First-principles data

| formula | symmetry | case | functional | remark | ionization potential [eV] |
|---|---|---|---|---|---|
| SnGeSe₂ | Pmc2₁, orthorhombic | nanosheet, 2 layers | rev-vdW-DF2 | doubtful | 4.92 |
| CsAsF₆ (112̄0) surface | R3̄, rhombohedral | 3.7 Å film | LDA | - | 9.36 |
| Zr₂SnPtS₈ | C2/m, monoclinic | nanosheet, 2 layers | SCAN | - | 6.78 |
| Ga₂PAs (112̄0) surface | P3m1, trigonal | 3.9 Å film | revPBE | - | 5.44 |
| HgCd2S2Se | P3m1 | (11-20) surface, 6.3 Å film | PBEsol | - | 5.65 |
| CdHgZnSe₃ (112̄0) surface | P3m1, trigonal | 10.5 Å film | PBEsol | - | 5.52 |
| beta-Ga₂O₃ (1 0 0) surface | C2/m, monoclinic | 11.9 Å film | PBE0@PBE | - | 8.78 |
| 1T-HfS2 | P-3m1 | sheet, 3 layers | PBEsol | - | 6.30 |